Ca-Zn-Al compound CaZn₂Al₂ (Cmme, no. 67), Ge_Al center (5-fold site), 1-in-12 replacement
functional: HSE
density of electronic states g(E) within roughly 0.4 eV on either side of the Fermi level: 0.282 states/eV per atom

Ir-Ga compound Ir₂Ga (P2/m, no. 10), Rh_Ir center (next to 6 Ga and 7 Ir), 1-in-16 replacement
functional: r²SCAN+rVV10
density of electronic states g(E) within roughly 0.4 eV on either side of the Fermi level: 0.516 states/eV per atom